Computed values

An O atom (bonded to 1 In and 2 Ga; 3.01 Å from the defect) at an O vacancy holding two H (charge +2; as one H on metal and a hydroxyl; the missing O was bonded to 3 In and 1 Zn; nearest metals In at 1.8 Å, Zn at 2.0 Å, In at 2.4 Å, In at 2.6 Å and Ga at 3.5 Å) in amorphous InGaZnO4 was studied in r²SCAN (remark: such values missed their lab check; a learned potential made the glass; includes a lasting rearrangement of the glass), where its quadrupole coupling C_Q of ¹⁷O equals 5.51 MHz and its field-gradient asymmetry η equals 0.44.